We ran AM05 on Cs2MgCdAg2S4 [C222] and found that its electron band mass is 0.38 mₑ.